Simulation summary

DFT (r2SCAN) predicts that a (10-10) surface slab of Ca2MgRh3 (approximately 10 Å thick, indexed in the unit cell of the ordered structure) has a density of states within about 0.2 eV of the Fermi energy of 0.659 states/eV per atom. Experiment gives BAs (zincblende, F-43m) a band gap of 1.82 eV. DFT (PBEsol) gives wurtzite BAs in P63mc a theoretical energy band gap of 1.0 eV. DFT (LDA) predicts that Si replacing Ga (Si_Ga) in GaO8Pt3 in No. 166 (on 1 of 4 sublattice sites) has a density of states within about 0.4 eV of the Fermi energy of 0.529 states/eV per atom. DFT (LDA) gives As4Ga3In3Sb2 in No. 25 a theoretical ε(lowest unoccupied) − ε(highest occupied) of 0.000 eV. B1WC gives neutral S on the Sn site (S_Sn) in Ag2CdS2Se2Sn in No. 5 (32 atoms per supercell) (remark: doubtful) a theoretical largest Eg near the Fermi energy of 0.761 eV and a theoretical ε(lowest unoccupied) − ε(highest occupied) of 0.761 eV. DFT (r2SCAN) predicts that a nanosheet of FeNb2S6 in No. 12 (1 ML) (remark: doubtful: it includes the strain energy of another functional's geometry) has a formation energy of -0.9 eV/atom. r2SCAN-L predicts that the neutral Se vacancy (V_Se) (site 2 of 4) in MoSe8TaW2 in No. 187 (36 atoms per supercell) has a density of states within about 0.4 eV of the Fermi energy of 0.229 states/eV per atom. SevenNet-0 (machine-learned potential) gives Hf replacing Zr (Hf_Zr) in SiSn2Ti3Zr3 in No. 189 (on 1 of 9 sublattice sites) an energy of substitution of 0.2 eV. DFT (r2SCAN) predicts that Cu5InZn4 in No. 123 has a mean atomic volume of 13 Å³ per atom. PET-MAD-S 1.6 (machine-learned potential) predicts that CuSbSe in Pmn21 has a formation energy of -0.1 eV/atom. HSEsol predicts that the (100) surface of CaScPt2Al in I-4m2 (6.2 Å film) has an E_vac − EF of 3.6 eV. r2SCAN+SOC predicts that a neutral S interstitial in Mo3S3I in R-3 (28-atom cell) has a density of states within about 0.4 eV of the Fermi energy of 0.456 states/eV per atom. hybrid DFT (HSE06) gives Nb replacing Th (Nb_Th) in BaK2S4Th in No. 10 (on 1 of 4 sublattice sites) (remark: doubtful: it includes the strain energy of another functional's geometry) an energy of substitution of 4.4 eV. DFT (PBEsol) predicts that Sn replacing I (Sn_I) (site 3 of 4) in AuI4KO12 in No. 1 (25% Sn doping) has a theoretical largest Eg near the Fermi energy of 1.339 eV and a theoretical ε(lowest unoccupied) − ε(highest occupied) of 0.000 eV. r2SCAN+rVV10 predicts that Ru replacing Nb (Ru_Nb) in scheelite lanthanum niobate (on 1 of 8 sublattice sites) has an energy of substitution of 8.1 eV. hybrid DFT (HSE06) predicts that Nb replacing Ta (Nb_Ta) (site 1 of 2) in C3HfMoTa2 in No. 160 (on 1 of 8 sublattice sites) has a density of states within about 0.4 eV of the Fermi energy of 0.179 states/eV per atom. r2SCAN+rVV10 gives Ru replacing Hf (Ru_Hf) in 1T-hafnium diselenide (11.1% Ru doping) (remark: doubtful: the moment doesn't fit the electron count, so bands are partly filled on this k-mesh) a net spin magnetic moment per cell of 1.854 Bohr magnetons and a max. atomic spin moment ms of 1.190 Bohr magnetons. optB88-vdW gives TaNi2Al3 in P4/mmm a density of states within about 0.4 eV of the Fermi energy of 0.402 states/eV per atom. DFT (r2SCAN) predicts that In3LiNa2Nb3Rh3 in No. 44 has an elastic-constant Debye temperature TD of 351.8 K. PET-OMat-S (machine-learned potential) gives Au2ZnGa2 in P-3m1 a C44 of 10.41 GPa, a polycrystalline Poisson's ratio ν (Hill average) of 0.430, a polycrystalline longitudinal elastic wave velocity vl of 2.910 km s⁻¹, a transverse sound velocity vt of the polycrystalline aggregate of 1.017 km s⁻¹ and an elastic-constant Debye temperature TD of 129.8 K. hybrid DFT (HSE06) gives the neutral Br vacancy (V_Br) in a sheet of BrHSZr (48-site supercell, all Δμ = 0 relative to the elemental phases) (remark: doubtful: it includes the strain energy of another functional's geometry) a defect formation energy of 3.0 eV. DFT (r2SCAN) gives MgZn4Se4Te in C2 a theoretical energy band gap of 1.7 eV. DFT (PBEsol) gives vanadium replacing Hf in Ag3HfS4 in No. 215 (on 1 of 4 sublattice sites) a density of states within about 0.4 eV of the Fermi energy of 0.593 states/eV per atom. DFT (PBEsol) predicts that AuClRb2 in No. 166 has a theoretical largest Eg near the Fermi energy of 2.684 eV and a theoretical ε(lowest unoccupied) − ε(highest occupied) of 2.684 eV.